Formula  System  Functional  Remark  O K-edge absorption cross section at the 1st of 3 peaks [Mb]  O K-edge absorption cross section at the 2nd of 3 peaks [Mb]  σ_peak (O K-edge XAS, peak 3 of 3) [Mb]
amorphous InGaO_x (In/Ga = 2/1)  O atom (neighbours In at 2.12 Å (which has 6 O), In at 2.16 Å (5 O), In at 2.20 Å (7 O), In at 2.27 Å (6 O)), defect-free quenched configuration #2, spectral broadening 1 eV, measured ZnO peak used as the energy calibration standard  LAK with a full core hole on r2SCAN geometries  not checked against measurements; a learned potential made the glass  1.03  0.84  0.38